First-principles data

With HISS, we obtain for N on O's site next to a vacancy of O in α-Al2O3 (space group R-3c) (net spin 1 μB at charge 0 and 0 μB at charge -1) an offset ΔQ of the potential energy curve minima for charge states 0 and -1 of 2.06 amu^½ Å and a maximum atomic displacement between charge states 0 and -1 of 0.24 Å.
Calculations on the V_C–Sc_Si pair in 4H-SiC (space group P6₃mc, no. 186) (hexagonal C site plus cubic (k) Si site, M(q = -1) = 0 μ_B, M(q = -2) = 1 μ_B) with r2SCAN (remark: the spin is unsure) yield an offset ΔQ of the potential energy curve minima for charge states -1 and -2 of 1.26 amu^½ Å and a maximum atomic displacement between charge states -1 and -2 of 0.11 Å.
Calculations on the Ge_Si–Ge_Si pair in beta-Si₃N₄ (μ_tot(q = 0) = 0 μB, μ_tot(q = -1) = 1 μB) with DD-r²SCAN (remark: one charge is never the lowest (negative U); the pair isn't bound at some charges) yield an offset ΔQ of the potential energy curve minima for charge states 0 and -1 of 2.71 amu^½ Å and a maximum atomic displacement between charge states 0 and -1 of 0.25 Å.
With HISS, we obtain for an Au_Ti center in rutile TiO₂ (net spin moment of 1 μB for the 0 charge state and 0 μB for the -1, metastable (not ground-state) structure at 0 and -1) (remark: one charge is never the lowest (negative U); depends on the cell's size; a lower state was found) an offset ΔQ of the potential energy curve minima for charge states 0 and -1 of 2.09 amu^½ Å and a maximum atomic displacement between charge states 0 and -1 of 0.26 Å.
With HSE06, we obtain for the Si_Hf–C_O pair in monoclinic HfO₂ (space group P2₁/c, no. 14) (oxygen site having 4 hafnium neighbours, mean distance 2.20 Å, excess of spin-up over spin-down worth 1 μB at charge -1 and 0 μB at charge -2) (remark: one charge is never the lowest (negative U)) an offset ΔQ of the potential energy curve minima for charge states -1 and -2 of 2.59 amu^½ Å and a maximum atomic displacement between charge states -1 and -2 of 0.12 Å.
Calculations on Al on Si's site next to Se on Si's site in diamond cubic Si (space group Fd-3m) (net spin 0 μB at charge +1 and 1 μB at charge 0) with DD-r²SCAN yield an offset ΔQ of the potential energy curve minima for charge states +1 and 0 of 0.95 amu^½ Å and a maximum atomic displacement between charge states +1 and 0 of 0.08 Å.
With DD-r²SCAN, we obtain for a Rh_Ge center in rutile GeO₂ (μ_tot(q = +1) = 2 μB, μ_tot(q = 0) = 1 μB) an offset ΔQ of the potential energy curve minima for charge states +1 and 0 of 0.89 amu^½ Å and a maximum atomic displacement between charge states +1 and 0 of 0.04 Å.
With HISS, we obtain for the V_Zn–Ga_Zn pair in ZnO (μ_tot(q = +1) = 2 μB, μ_tot(q = 0) = 1 μB) an offset ΔQ of the potential energy curve minima for charge states +1 and 0 of 2.77 amu^½ Å and a maximum atomic displacement between charge states +1 and 0 of 0.19 Å.